DFT results

With PBEsol ΔSCF on r2SCAN+rVV10 geometries, we obtain for a surface Hf atom (bonded to 6 O, and to N of the adsorbate; 3.1 Å below the adsorbate-free surface's top heavy atom; one of 2 alike) beside intact adsorbed NH on amorphous HfO2 surface with OH at an areal density of 6.7 nm⁻² (coverage 0.84 per nm²) (remark: its lab check passed, but had no case like this; one small patch, and a learned potential made the glass; its calibration, in a metal, may not carry over; a bond of the surface opens; less sure for a transition metal in a compound) a BE(Hf 4f7/2) relative to E_vac of the surface prior to adsorption (single-line experimental calibration) of 20.22 eV.